* Co2NiAl3 [No. 12]: RPA@r²SCAN (remark: doubtful: it includes the strain energy of another functional's geometry) E_form -0.35 eV per atom
* Ga8P4As3Sb [P3m1]: LDA E_form -0.31 eV per atom
* NbVRh2Pt2Zn2 [No. 21]: AM05 (remark: doubtful: it includes the strain energy of another functional's geometry) E_form -0.50 eV per atom
* ordered Sn0.3Ge0.1Si0.6 [No. 160]: optB88-vdW E_form 0.16 eV per atom
* alpha-NaAlO2 [No. 166]: r²SCAN E_form -2.85 eV per atom; vs measured: NaAlO2 (Pna21): formation enthalpy = -1136 kJ/mol, or -2.9434 eV/atom (298 K)
* Ta3Os2RuFe3Zn3 [No. 44]: PET-OMat-S (machine-learned potential) E_form -0.13 eV per atom
* Rb2AuBi [No. 63]: r²SCAN+SOC E_form -0.50 eV per atom
* B3PAsSb [No. 8]: r²SCAN E_form -0.03 eV per atom